Simulation summary

Crystal & Space group & System & Theory & Remark & Calculated minimum direct band gap [eV] & measured \\
\hline
HfZrP$_{2}$Cl$_{2}$ & - & two-dimensional crystal & HSE06@PBE & - & 2.819 & - \\
CaPbTi$_{2}$O$_{5}$S & Amm2 & - & HSEsol & - & 2.948 & - \\
1T-HfS2 & P-3m1 & -3.6% biaxial strain in the (0001) plane, other dimensions held & GW (G₀W₀@PBE) & - & 2.347 & - \\
BVO$_{4}$ & I$\bar{4}$ & - & GW (G₀W₀@PBE) & - & 5.255 & - \\
AsSbSTe$_{2}$ & R3m & - & DFT (LDA) & - & 0.293 & - \\
BaZnOS & Cmcm & +1.2% biaxial strain in the (100) plane & PBE0@PBE & - & 4.484 & - \\
CuAu-ordered InGaSb2 & P-4m2 & - & DFT (r2SCAN) & doubtful: the gap is so narrow that the bands may be crossed or inverted & 0.077 & Ga0.5In0.5Sb (alloy, F-43m): band gap 0.43 eV \\
ordered Mg$_{0.5}$Zn$_{0.5}$Se & R3m & - & HSE06@PBE & - & 2.770 & - \\